DFT results

trigonal ZrTi2SSe5 (space group P3m1), on the lattice of ZrSn2SSe5 | r²SCAN+rVV10 | softest optical mode frequency at q = 0 (negative if unstable) -28.66 cm^-1
tetragonal La-Pt-In compound LaPtIn3 (space group I4mm), -2% biaxial strain in the (001) plane | HSE (remark: without LO-TO splitting) | ω_max(Γ) 190 cm^-1
tetragonal scandium palladium copper germanide ScPdCuGe2 (space group I-4m2) | SevenNet-l3i5 (machine-learned potential) | arithmetic mean of the Voigt and Reuss shear moduli 13.98 GPa | VRH Young's modulus 40.25 GPa | elastic modulus C11 110.5 GPa | elastic modulus C12 108.7 GPa | elastic modulus C13 99.59 GPa | elastic modulus C33 185.3 GPa
tetragonal magnesium titanium nitride MgTiN2 (space group I41/amd), on the lattice of MgTaN2 | LDA (VWN) | density of states within about 0.2 eV of the Fermi energy 0.027 states/eV per atom
Cs2Na2SIBr (space group I4mm) | GGA-PBEsol | B_0 11 GPa
Pd8TeS (space group P-4), -2.4% biaxial strain in the (001) plane | HSE12s | density of states within about 0.2 eV of the Fermi energy 0.340 states/eV per atom | total energy per atom referenced to zero strain 8.693 meV per atom | average in-plane normal stress (+ tensile, − compressive) -3.544 GPa
orthorhombic Hf4N4At3Br (space group Fmm2) | vdW-DF2 | ΔE_f -1.6 eV/atom
orthorhombic yttrium scandium indium nitride YSc2InN4 (space group Pmm2), -1% biaxial strain in the (010) plane | GGA-PBEsol | atomic volume 12 Å^3/atom
Hf5Zn (space group P-62m) | PET-MAD-S 1.6 (machine-learned potential) | atomic volume 21 Å^3/atom
monoclinic SnZrS2Te2 (space group Cm) | optB88-vdW | density of states within about 0.2 eV of the Fermi energy 0.230 states/eV per atom
rhombohedral MgGeTe2 (space group R-3m) | r²SCAN | cell length a 4.242 Å | lattice parameter c 20.62 Å | crystallographic density D_x 5.457 g/cm³ | avg. NN distance r_NN 2.987 Å
tetragonal CaPt2BP (space group I4mm) | MS-B86bl | atomic volume 15 Å^3/atom
orthorhombic indium aluminum arsenide InAl2As3 (space group Imm2), at 4 GPa | HSE | computed smallest direct gap 2.097 eV
Sr2CuZnO4 (space group P4/mmm), +2% biaxial strain in the (001) plane | r²SCAN | cell length a 3.852 Å | lattice parameter c 8.802 Å | crystallographic density D_x 4.681 g/cm³ | avg. NN distance r_NN 2.021 Å | smallest first-neighbour distance of zinc 1.751 Å | longest center-to-vertex distance in the Zn coordination polyhedron 1.751 Å
monoclinic Mg2Hg4TeSSe4 (space group C2/m) | r²SCAN+rVV10 | atomic volume 23 Å^3/atom
Co2TaAl3 (space group Cmmm) | r²SCAN (remark: without LO-TO splitting) | ω_max(Γ) 405 cm^-1
trigonal Mg-Ir-Rh compound Mg6Ir2Rh (space group P-3m1) | GGA-PBEsol | density of states within about 0.2 eV of the Fermi energy 0.335 states/eV per atom | arithmetic mean of the Voigt and Reuss shear moduli 47.63 GPa | VRH Young's modulus 122.4 GPa | elastic modulus C11 181.9 GPa | elastic modulus C12 76.98 GPa | elastic modulus C13 40.52 GPa
zincite (ZnO) | LDA | softest optical mode frequency at q = 0 (negative if unstable) 88.64 cm^-1
BaSr3CaO5 (space group Cm) | r²SCAN | highest zone-center phonon frequency of the computed cell 379.9 cm^-1
orthorhombic La2Ni2AsSb (space group Amm2) | HSE | atomic volume 22 Å^3/atom
Ni2CuTi (space group I4/mmm) | r²SCAN | ΔE_f -0.3 eV/atom
MoCo4 (space group I4/m) | optPBE-vdW | net magnetic moment μ 0.7 μB/atom
orthorhombic titanium germanide Ti2Ge (space group Fmmm) | PET-OMat-S (machine-learned potential) | highest zone-center phonon frequency of the computed cell 334.2 cm^-1
monoclinic CoSbS4 (space group C2/m) | rVV10 | B_0 45 GPa